(0001) trigonal SrMg₅P₄ surface [No. 164], terminated by a half layer of Mg, with P beneath, from the bulk band edges by HSE06 hybrid DFT -> CBM depth below vacuum 2.26 eV
galena (PbS) [No. 225], (1 0 0) facet, PbS-terminated, with PbS beneath, from the bulk band edges by r2SCAN+rVV10 -> CBM depth below vacuum 3.69 eV [experimental value: PbS (Fm-3m): electron affinity 4.6 eV (300 K)]